Relaxed structures from a DFT study of NiSi2 (Fm-3m); fluorite-type structure, in tension along [100]

They can include metastable forms, forms that only their symmetry keeps from distorting, and reference structures, such as a clean host or a free molecule. Many lattices were held, and may come from another functional.

The crystal (NiSi2), relaxed in r2SCAN with its tensile strain held at 1% and its other strains free:
{"group": "I4/mmm", "cell": {"a": 3.791, "c": 5.438}, "sites": [["Ni", "2a", 0, 0, 0], ["Si", "4d", 0, 0.5, 0.25]]}

The crystal (NiSi2), relaxed in r2SCAN with its tensile strain held at 2.5% and its other strains free:
{"group": "I4/mmm", "cell": {"a": 3.769, "c": 5.518}, "sites": [["Ni", "2a", 0, 0, 0], ["Si", "4d", 0, 0.5, 0.25]]}

The crystal (NiSi2), relaxed in r2SCAN with its tensile strain held at 5% and its other strains free:
{"group": "I4/mmm", "cell": {"a": 3.734, "c": 5.653}, "sites": [["Ni", "2a", 0, 0, 0], ["Si", "4d", 0, 0.5, 0.25]]}

The crystal (NiSi2), relaxed in r2SCAN with its tensile strain held at 7.5% and its other strains free:
{"group": "I4/mmm", "cell": {"a": 3.703, "c": 5.787}, "sites": [["Ni", "2a", 0, 0, 0], ["Si", "4d", 0, 0.5, 0.25]]}

The crystal (NiSi2), relaxed in r2SCAN with its tensile strain held at 10% and its other strains free:
{"group": "I4/mmm", "cell": {"a": 3.677, "c": 5.922}, "sites": [["Ni", "2a", 0, 0, 0], ["Si", "4d", 0, 0.5, 0.25]]}

The crystal (NiSi2), relaxed in r2SCAN with its tensile strain held at 12.5% and its other strains free:
{"group": "I4/mmm", "cell": {"a": 3.651, "c": 6.057}, "sites": [["Ni", "2a", 0, 0, 0], ["Si", "4d", 0, 0.5, 0.25]]}

The crystal (NiSi2), relaxed in r2SCAN with its tensile strain held at 15% and its other strains free:
{"group": "I4/mmm", "cell": {"a": 3.626, "c": 6.191}, "sites": [["Ni", "2a", 0, 0, 0], ["Si", "4d", 0, 0.5, 0.25]]}

The crystal (NiSi2), relaxed in r2SCAN with its tensile strain held at 17.5% and its other strains free:
{"group": "I4/mmm", "cell": {"a": 3.604, "c": 6.326}, "sites": [["Ni", "2a", 0, 0, 0], ["Si", "4d", 0, 0.5, 0.25]]}

The crystal (NiSi2), relaxed in r2SCAN with its tensile strain held at 20% and its other strains free:
{"group": "I4/mmm", "cell": {"a": 3.583, "c": 6.46}, "sites": [["Ni", "2a", 0, 0, 0], ["Si", "4d", 0, 0.5, 0.25]]}

The crystal (NiSi2), relaxed in r2SCAN with its tensile strain held at 22.5% and its other strains free:
{"group": "I4/mmm", "cell": {"a": 3.564, "c": 6.595}, "sites": [["Ni", "2a", 0, 0, 0], ["Si", "4d", 0, 0.5, 0.25]]}

The crystal (NiSi2), relaxed in r2SCAN with its tensile strain held at 25% and its other strains free:
{"group": "I4/mmm", "cell": {"a": 3.545, "c": 6.73}, "sites": [["Ni", "2a", 0, 0, 0], ["Si", "4d", 0, 0.5, 0.25]]}

The crystal (NiSi2), relaxed in r2SCAN with its tensile strain held at 27.5% and its other strains free:
{"group": "I4/mmm", "cell": {"a": 3.527, "c": 6.864}, "sites": [["Ni", "2a", 0, 0, 0], ["Si", "4d", 0, 0.5, 0.25]]}

The crystal (NiSi2), relaxed in r2SCAN with its tensile strain held at 30% and its other strains free:
{"group": "I4/mmm", "cell": {"a": 3.51, "c": 6.999}, "sites": [["Ni", "2a", 0, 0, 0], ["Si", "4d", 0, 0.5, 0.25]]}

The crystal (NiSi2), relaxed in r2SCAN with its tensile strain held at 32.5% and its other strains free:
{"group": "I4/mmm", "cell": {"a": 3.492, "c": 7.133}, "sites": [["Ni", "2a", 0, 0, 0], ["Si", "4d", 0, 0.5, 0.25]]}

The crystal (NiSi2), relaxed in r2SCAN with its tensile strain held at 35% and its other strains free:
{"group": "I4/mmm", "cell": {"a": 3.477, "c": 7.268}, "sites": [["Ni", "2a", 0, 0, 0], ["Si", "4d", 0, 0.5, 0.25]]}

The crystal (NiSi2), relaxed in r2SCAN with its tensile strain held at 37.5% and its other strains free:
{"group": "I4/mmm", "cell": {"a": 3.464, "c": 7.403}, "sites": [["Ni", "2a", 0, 0, 0], ["Si", "4d", 0, 0.5, 0.25]]}

The crystal (NiSi2), relaxed in r2SCAN with its tensile strain held at 40% and its other strains free:
{"group": "I4/mmm", "cell": {"a": 3.452, "c": 7.537}, "sites": [["Ni", "2a", 0, 0, 0], ["Si", "4d", 0, 0.5, 0.25]]}

The crystal (NiSi2), relaxed in r2SCAN with its tensile strain held at 42.5% and its other strains free:
{"group": "I4/mmm", "cell": {"a": 3.44, "c": 7.672}, "sites": [["Ni", "2a", 0, 0, 0], ["Si", "4d", 0, 0.5, 0.25]]}

The crystal (NiSi2), relaxed in r2SCAN with its tensile strain held at 45% and its other strains free:
{"group": "I4/mmm", "cell": {"a": 3.431, "c": 7.806}, "sites": [["Ni", "2a", 0, 0, 0], ["Si", "4d", 0, 0.5, 0.25]]}

The crystal (NiSi2), relaxed in r2SCAN with its tensile strain held at 47.5% and its other strains free:
{"group": "I4/mmm", "cell": {"a": 3.421, "c": 7.941}, "sites": [["Ni", "2a", 0, 0, 0], ["Si", "4d", 0, 0.5, 0.25]]}

The crystal (NiSi2), relaxed in r2SCAN with its tensile strain held at 50% and its other strains free:
{"group": "I4/mmm", "cell": {"a": 3.414, "c": 8.076}, "sites": [["Ni", "2a", 0, 0, 0], ["Si", "4d", 0, 0.5, 0.25]]}

The crystal (NiSi2), relaxed in r2SCAN with its tensile strain held at 52.5% and its other strains free:
{"group": "I4/mmm", "cell": {"a": 3.407, "c": 8.21}, "sites": [["Ni", "2a", 0, 0, 0], ["Si", "4d", 0, 0.5, 0.25]]}

The crystal (NiSi2), relaxed in r2SCAN with its tensile strain held at 55% and its other strains free:
{"group": "I4/mmm", "cell": {"a": 3.403, "c": 8.345}, "sites": [["Ni", "2a", 0, 0, 0], ["Si", "4d", 0, 0.5, 0.25]]}

The crystal (NiSi2), relaxed in r2SCAN with its tensile strain held at 57.5% and its other strains free:
{"group": "I4/mmm", "cell": {"a": 3.396, "c": 8.479}, "sites": [["Ni", "2a", 0, 0, 0], ["Si", "4d", 0, 0.5, 0.25]]}

The crystal (NiSi2), relaxed in r2SCAN with its tensile strain held at 60% and its other strains free:
{"group": "I4/mmm", "cell": {"a": 3.395, "c": 8.614}, "sites": [["Ni", "2a", 0, 0, 0], ["Si", "4d", 0, 0.5, 0.25]]}

The crystal (NiSi2), relaxed in r2SCAN with its tensile strain held at 65% and its other strains free:
{"group": "I4/mmm", "cell": {"a": 3.385, "c": 8.883}, "sites": [["Ni", "2a", 0, 0, 0], ["Si", "4d", 0, 0.5, 0.25]]}

The crystal (NiSi2), relaxed in r2SCAN with its tensile strain held at 67.5% and its other strains free:
{"group": "I4/mmm", "cell": {"a": 3.382, "c": 9.018}, "sites": [["Ni", "2a", 0, 0, 0], ["Si", "4d", 0, 0.5, 0.25]]}

The crystal (NiSi2), relaxed in r2SCAN with its tensile strain held at 70% and its other strains free:
{"group": "I4/mmm", "cell": {"a": 3.378, "c": 9.152}, "sites": [["Ni", "2a", 0, 0, 0], ["Si", "4d", 0, 0.5, 0.25]]}

The crystal (NiSi2), relaxed in r2SCAN with its tensile strain held at 62.5% and its other strains free:
{"group": "I4/mmm", "cell": {"a": 3.389, "c": 8.748}, "sites": [["Ni", "2a", 0, 0, 0], ["Si", "4d", 0, 0.5, 0.25]]}

The crystal (NiSi2), relaxed in PBEsol with its tensile strain held at 1% and its other strains free:
{"group": "I4/mmm", "cell": {"a": 3.797, "c": 5.447}, "sites": [["Ni", "2a", 0, 0, 0], ["Si", "4d", 0, 0.5, 0.25]]}

The crystal (NiSi2), relaxed in PBEsol with its tensile strain held at 2.5% and its other strains free:
{"group": "I4/mmm", "cell": {"a": 3.774, "c": 5.528}, "sites": [["Ni", "2a", 0, 0, 0], ["Si", "4d", 0, 0.5, 0.25]]}

The crystal (NiSi2), relaxed in PBEsol with its tensile strain held at 5% and its other strains free:
{"group": "I4/mmm", "cell": {"a": 3.739, "c": 5.662}, "sites": [["Ni", "2a", 0, 0, 0], ["Si", "4d", 0, 0.5, 0.25]]}

The crystal (NiSi2), relaxed in PBEsol with its tensile strain held at 7.5% and its other strains free:
{"group": "I4/mmm", "cell": {"a": 3.707, "c": 5.797}, "sites": [["Ni", "2a", 0, 0, 0], ["Si", "4d", 0, 0.5, 0.25]]}

The crystal (NiSi2), relaxed in PBEsol with its tensile strain held at 10% and its other strains free:
{"group": "I4/mmm", "cell": {"a": 3.679, "c": 5.932}, "sites": [["Ni", "2a", 0, 0, 0], ["Si", "4d", 0, 0.5, 0.25]]}

The crystal (NiSi2), relaxed in PBEsol with its tensile strain held at 12.5% and its other strains free:
{"group": "I4/mmm", "cell": {"a": 3.654, "c": 6.067}, "sites": [["Ni", "2a", 0, 0, 0], ["Si", "4d", 0, 0.5, 0.25]]}

The crystal (NiSi2), relaxed in PBEsol with its tensile strain held at 15% and its other strains free:
{"group": "I4/mmm", "cell": {"a": 3.628, "c": 6.202}, "sites": [["Ni", "2a", 0, 0, 0], ["Si", "4d", 0, 0.5, 0.25]]}

The crystal (NiSi2), relaxed in PBEsol with its tensile strain held at 17.5% and its other strains free:
{"group": "I4/mmm", "cell": {"a": 3.604, "c": 6.337}, "sites": [["Ni", "2a", 0, 0, 0], ["Si", "4d", 0, 0.5, 0.25]]}

The crystal (NiSi2), relaxed in PBEsol with its tensile strain held at 20% and its other strains free:
{"group": "I4/mmm", "cell": {"a": 3.583, "c": 6.471}, "sites": [["Ni", "2a", 0, 0, 0], ["Si", "4d", 0, 0.5, 0.25]]}

The crystal (NiSi2), relaxed in PBEsol with its tensile strain held at 22.5% and its other strains free:
{"group": "I4/mmm", "cell": {"a": 3.564, "c": 6.606}, "sites": [["Ni", "2a", 0, 0, 0], ["Si", "4d", 0, 0.5, 0.25]]}

The crystal (NiSi2), relaxed in PBEsol with its tensile strain held at 25% and its other strains free:
{"group": "I4/mmm", "cell": {"a": 3.545, "c": 6.741}, "sites": [["Ni", "2a", 0, 0, 0], ["Si", "4d", 0, 0.5, 0.25]]}

The crystal (NiSi2), relaxed in PBEsol with its tensile strain held at 27.5% and its other strains free:
{"group": "I4/mmm", "cell": {"a": 3.524, "c": 6.876}, "sites": [["Ni", "2a", 0, 0, 0], ["Si", "4d", 0, 0.5, 0.25]]}

The crystal (NiSi2), relaxed in PBEsol with its tensile strain held at 30% and its other strains free:
{"group": "I4/mmm", "cell": {"a": 3.506, "c": 7.011}, "sites": [["Ni", "2a", 0, 0, 0], ["Si", "4d", 0, 0.5, 0.25]]}

The crystal (NiSi2), relaxed in PBEsol with its tensile strain held at 32.5% and its other strains free:
{"group": "I4/mmm", "cell": {"a": 3.489, "c": 7.145}, "sites": [["Ni", "2a", 0, 0, 0], ["Si", "4d", 0, 0.5, 0.25]]}

The crystal (NiSi2), relaxed in PBEsol with its tensile strain held at 35% and its other strains free:
{"group": "I4/mmm", "cell": {"a": 3.472, "c": 7.28}, "sites": [["Ni", "2a", 0, 0, 0], ["Si", "4d", 0, 0.5, 0.25]]}

The crystal (NiSi2), relaxed in PBEsol with its tensile strain held at 37.5% and its other strains free:
{"group": "I4/mmm", "cell": {"a": 3.459, "c": 7.415}, "sites": [["Ni", "2a", 0, 0, 0], ["Si", "4d", 0, 0.5, 0.25]]}

The crystal (NiSi2), relaxed in PBEsol with its tensile strain held at 40% and its other strains free:
{"group": "I4/mmm", "cell": {"a": 3.446, "c": 7.55}, "sites": [["Ni", "2a", 0, 0, 0], ["Si", "4d", 0, 0.5, 0.25]]}

The crystal (NiSi2), relaxed in PBEsol with its tensile strain held at 42.5% and its other strains free:
{"group": "I4/mmm", "cell": {"a": 3.433, "c": 7.685}, "sites": [["Ni", "2a", 0, 0, 0], ["Si", "4d", 0, 0.5, 0.25]]}

The crystal (NiSi2), relaxed in PBEsol with its tensile strain held at 45% and its other strains free:
{"group": "I4/mmm", "cell": {"a": 3.422, "c": 7.82}, "sites": [["Ni", "2a", 0, 0, 0], ["Si", "4d", 0, 0.5, 0.25]]}

The crystal (NiSi2), relaxed in PBEsol with its tensile strain held at 47.5% and its other strains free:
{"group": "I4/mmm", "cell": {"a": 3.413, "c": 7.954}, "sites": [["Ni", "2a", 0, 0, 0], ["Si", "4d", 0, 0.5, 0.25]]}

The crystal (NiSi2), relaxed in PBEsol with its tensile strain held at 50% and its other strains free:
{"group": "I4/mmm", "cell": {"a": 3.405, "c": 8.089}, "sites": [["Ni", "2a", 0, 0, 0], ["Si", "4d", 0, 0.5, 0.25]]}

The crystal (NiSi2), relaxed in PBEsol with its tensile strain held at 52.5% and its other strains free:
{"group": "I4/mmm", "cell": {"a": 3.398, "c": 8.224}, "sites": [["Ni", "2a", 0, 0, 0], ["Si", "4d", 0, 0.5, 0.25]]}

The crystal (NiSi2), relaxed in PBEsol with its tensile strain held at 55% and its other strains free:
{"group": "I4/mmm", "cell": {"a": 3.392, "c": 8.359}, "sites": [["Ni", "2a", 0, 0, 0], ["Si", "4d", 0, 0.5, 0.25]]}

The crystal (NiSi2), relaxed in PBEsol with its tensile strain held at 57.5% and its other strains free:
{"group": "I4/mmm", "cell": {"a": 3.386, "c": 8.494}, "sites": [["Ni", "2a", 0, 0, 0], ["Si", "4d", 0, 0.5, 0.25]]}

The crystal (NiSi2), relaxed in PBEsol with its tensile strain held at 60% and its other strains free:
{"group": "I4/mmm", "cell": {"a": 3.382, "c": 8.628}, "sites": [["Ni", "2a", 0, 0, 0], ["Si", "4d", 0, 0.5, 0.25]]}

The crystal (NiSi2), relaxed in PBEsol with its tensile strain held at 65% and its other strains free:
{"group": "I4/mmm", "cell": {"a": 3.373, "c": 8.898}, "sites": [["Ni", "2a", 0, 0, 0], ["Si", "4d", 0, 0.5, 0.25]]}

The crystal (NiSi2), relaxed in PBEsol with its tensile strain held at 67.5% and its other strains free:
{"group": "I4/mmm", "cell": {"a": 3.367, "c": 9.033}, "sites": [["Ni", "2a", 0, 0, 0], ["Si", "4d", 0, 0.5, 0.25]]}

The crystal (NiSi2), relaxed in PBEsol with its tensile strain held at 70% and its other strains free:
{"group": "I4/mmm", "cell": {"a": 3.36, "c": 9.168}, "sites": [["Ni", "2a", 0, 0, 0], ["Si", "4d", 0, 0.5, 0.25]]}

The crystal (NiSi2), relaxed in PBEsol with its tensile strain held at 62.5% and its other strains free:
{"group": "I4/mmm", "cell": {"a": 3.377, "c": 8.763}, "sites": [["Ni", "2a", 0, 0, 0], ["Si", "4d", 0, 0.5, 0.25]]}

The crystal (NiSi2), relaxed in RPBE with its tensile strain held at 1% and its other strains free:
{"group": "I4/mmm", "cell": {"a": 3.855, "c": 5.529}, "sites": [["Ni", "2a", 0, 0, 0], ["Si", "4d", 0, 0.5, 0.25]]}

The crystal (NiSi2), relaxed in RPBE with its tensile strain held at 2.5% and its other strains free:
{"group": "I4/mmm", "cell": {"a": 3.831, "c": 5.611}, "sites": [["Ni", "2a", 0, 0, 0], ["Si", "4d", 0, 0.5, 0.25]]}

The crystal (NiSi2), relaxed in RPBE with its tensile strain held at 5% and its other strains free:
{"group": "I4/mmm", "cell": {"a": 3.796, "c": 5.748}, "sites": [["Ni", "2a", 0, 0, 0], ["Si", "4d", 0, 0.5, 0.25]]}

The crystal (NiSi2), relaxed in RPBE with its tensile strain held at 7.5% and its other strains free:
{"group": "I4/mmm", "cell": {"a": 3.762, "c": 5.885}, "sites": [["Ni", "2a", 0, 0, 0], ["Si", "4d", 0, 0.5, 0.25]]}

The crystal (NiSi2), relaxed in RPBE with its tensile strain held at 10% and its other strains free:
{"group": "I4/mmm", "cell": {"a": 3.731, "c": 6.022}, "sites": [["Ni", "2a", 0, 0, 0], ["Si", "4d", 0, 0.5, 0.25]]}

The crystal (NiSi2), relaxed in RPBE with its tensile strain held at 12.5% and its other strains free:
{"group": "I4/mmm", "cell": {"a": 3.704, "c": 6.159}, "sites": [["Ni", "2a", 0, 0, 0], ["Si", "4d", 0, 0.5, 0.25]]}

The crystal (NiSi2), relaxed in RPBE with its tensile strain held at 15% and its other strains free:
{"group": "I4/mmm", "cell": {"a": 3.679, "c": 6.296}, "sites": [["Ni", "2a", 0, 0, 0], ["Si", "4d", 0, 0.5, 0.25]]}

The crystal (NiSi2), relaxed in RPBE with its tensile strain held at 17.5% and its other strains free:
{"group": "I4/mmm", "cell": {"a": 3.654, "c": 6.433}, "sites": [["Ni", "2a", 0, 0, 0], ["Si", "4d", 0, 0.5, 0.25]]}

The crystal (NiSi2), relaxed in RPBE with its tensile strain held at 20% and its other strains free:
{"group": "I4/mmm", "cell": {"a": 3.633, "c": 6.569}, "sites": [["Ni", "2a", 0, 0, 0], ["Si", "4d", 0, 0.5, 0.25]]}

The crystal (NiSi2), relaxed in RPBE with its tensile strain held at 22.5% and its other strains free:
{"group": "I4/mmm", "cell": {"a": 3.612, "c": 6.706}, "sites": [["Ni", "2a", 0, 0, 0], ["Si", "4d", 0, 0.5, 0.25]]}

The crystal (NiSi2), relaxed in RPBE with its tensile strain held at 25% and its other strains free:
{"group": "I4/mmm", "cell": {"a": 3.592, "c": 6.843}, "sites": [["Ni", "2a", 0, 0, 0], ["Si", "4d", 0, 0.5, 0.25]]}

The crystal (NiSi2), relaxed in RPBE with its tensile strain held at 27.5% and its other strains free:
{"group": "I4/mmm", "cell": {"a": 3.571, "c": 6.98}, "sites": [["Ni", "2a", 0, 0, 0], ["Si", "4d", 0, 0.5, 0.25]]}

The crystal (NiSi2), relaxed in RPBE with its tensile strain held at 30% and its other strains free:
{"group": "I4/mmm", "cell": {"a": 3.553, "c": 7.117}, "sites": [["Ni", "2a", 0, 0, 0], ["Si", "4d", 0, 0.5, 0.25]]}

The crystal (NiSi2), relaxed in RPBE with its tensile strain held at 32.5% and its other strains free:
{"group": "I4/mmm", "cell": {"a": 3.534, "c": 7.254}, "sites": [["Ni", "2a", 0, 0, 0], ["Si", "4d", 0, 0.5, 0.25]]}

The crystal (NiSi2), relaxed in RPBE with its tensile strain held at 35% and its other strains free:
{"group": "I4/mmm", "cell": {"a": 3.518, "c": 7.391}, "sites": [["Ni", "2a", 0, 0, 0], ["Si", "4d", 0, 0.5, 0.25]]}

The crystal (NiSi2), relaxed in RPBE with its tensile strain held at 37.5% and its other strains free:
{"group": "I4/mmm", "cell": {"a": 3.504, "c": 7.528}, "sites": [["Ni", "2a", 0, 0, 0], ["Si", "4d", 0, 0.5, 0.25]]}

The crystal (NiSi2), relaxed in RPBE with its tensile strain held at 40% and its other strains free:
{"group": "I4/mmm", "cell": {"a": 3.49, "c": 7.664}, "sites": [["Ni", "2a", 0, 0, 0], ["Si", "4d", 0, 0.5, 0.25]]}

The crystal (NiSi2), relaxed in RPBE with its tensile strain held at 42.5% and its other strains free:
{"group": "I4/mmm", "cell": {"a": 3.478, "c": 7.801}, "sites": [["Ni", "2a", 0, 0, 0], ["Si", "4d", 0, 0.5, 0.25]]}

The crystal (NiSi2), relaxed in RPBE with its tensile strain held at 45% and its other strains free:
{"group": "I4/mmm", "cell": {"a": 3.466, "c": 7.938}, "sites": [["Ni", "2a", 0, 0, 0], ["Si", "4d", 0, 0.5, 0.25]]}

The crystal (NiSi2), relaxed in RPBE with its tensile strain held at 47.5% and its other strains free:
{"group": "I4/mmm", "cell": {"a": 3.458, "c": 8.075}, "sites": [["Ni", "2a", 0, 0, 0], ["Si", "4d", 0, 0.5, 0.25]]}

The crystal (NiSi2), relaxed in RPBE with its tensile strain held at 50% and its other strains free:
{"group": "I4/mmm", "cell": {"a": 3.449, "c": 8.212}, "sites": [["Ni", "2a", 0, 0, 0], ["Si", "4d", 0, 0.5, 0.25]]}

The crystal (NiSi2), relaxed in RPBE with its tensile strain held at 52.5% and its other strains free:
{"group": "I4/mmm", "cell": {"a": 3.443, "c": 8.349}, "sites": [["Ni", "2a", 0, 0, 0], ["Si", "4d", 0, 0.5, 0.25]]}

The crystal (NiSi2), relaxed in RPBE with its tensile strain held at 55% and its other strains free:
{"group": "I4/mmm", "cell": {"a": 3.436, "c": 8.486}, "sites": [["Ni", "2a", 0, 0, 0], ["Si", "4d", 0, 0.5, 0.25]]}

The crystal (NiSi2), relaxed in RPBE with its tensile strain held at 57.5% and its other strains free:
{"group": "I4/mmm", "cell": {"a": 3.43, "c": 8.622}, "sites": [["Ni", "2a", 0, 0, 0], ["Si", "4d", 0, 0.5, 0.25]]}

The crystal (NiSi2), relaxed in RPBE with its tensile strain held at 60% and its other strains free:
{"group": "I4/mmm", "cell": {"a": 3.426, "c": 8.759}, "sites": [["Ni", "2a", 0, 0, 0], ["Si", "4d", 0, 0.5, 0.25]]}

The crystal (NiSi2), relaxed in RPBE with its tensile strain held at 65% and its other strains free:
{"group": "I4/mmm", "cell": {"a": 3.418, "c": 9.033}, "sites": [["Ni", "2a", 0, 0, 0], ["Si", "4d", 0, 0.5, 0.25]]}

The crystal (NiSi2), relaxed in RPBE with its tensile strain held at 67.5% and its other strains free:
{"group": "I4/mmm", "cell": {"a": 3.412, "c": 9.17}, "sites": [["Ni", "2a", 0, 0, 0], ["Si", "4d", 0, 0.5, 0.25]]}

The crystal (NiSi2), relaxed in RPBE with its tensile strain held at 70% and its other strains free:
{"group": "I4/mmm", "cell": {"a": 3.405, "c": 9.307}, "sites": [["Ni", "2a", 0, 0, 0], ["Si", "4d", 0, 0.5, 0.25]]}

The crystal (NiSi2), relaxed in RPBE with its tensile strain held at 62.5% and its other strains free:
{"group": "I4/mmm", "cell": {"a": 3.421, "c": 8.896}, "sites": [["Ni", "2a", 0, 0, 0], ["Si", "4d", 0, 0.5, 0.25]]}
